DFT results

With TPSS, we obtain for GeSSe [C2] a calculated band gap of 0.00 eV.